formula, symmetry, system, theory, remark, result
Br1 Te1 Y1, "Pmmn, no. 59", under biaxial strain of -1% in the (001) plane, HSE06+D3, -, first-shell Y bond distance (max.) 3.071 Å; out-of-plane strain normal to (001) 0.565 %
Pd3 Pt6 Sc1 Y2, "C2/m, no. 12", under biaxial strain of -0.75% in the (010) plane, r²SCAN, -, first-shell Y bond distance (max.) 2.898 Å; out-of-plane strain normal to (010) 0.659 %
La1 Mo2 N6 Y1, "Pm, no. 6", under uniaxial strain of +2.4% in the [001] direction, r²SCAN, -, first-shell Y bond distance (max.) 2.446 Å; strain averaged over the two transverse directions -0.706 %
orthorhombic lanthanum yttrium oxide, "Pnma, no. 62", under biaxial strain of -1.2% in the (001) plane, r²SCAN, -, first-shell Y bond distance (max.) 2.270 Å; out-of-plane strain normal to (001) 1.042 %
YMoO3, Pnma, -1.2% uniaxial strain along [001], HSE, not the ground state, first-shell Y bond distance (max.) 2.827 Å; strain averaged over the two transverse directions 0.387 %
YP5, P21/m, +0.8% uniaxial strain along [010], HSE, -, first-shell Y bond distance (max.) 3.031 Å; strain averaged over the two transverse directions -0.189 %
Ge3 Y1, "Cmcm, no. 63", -, r²SCAN, -, first-shell Y bond distance (max.) 3.263 Å